Computed values

With HSE06-D3(BJ)//r²SCAN+rVV10 with a ωB97M-V cluster correction, we obtain for the reaction O-H* + SiH(NMe2)3 → O-Si(NMe2)3* + H2 (first ligand exchange) on amorphous SiO2 with 4.1 OH per nm² (1.45 nm² cell) (remark: not checked against measurements; includes a rearrangement after desorption; one patch of a glass that a learned potential made) an energy change on desorption of the product molecule (adsorbed → gas) of -0.15 eV.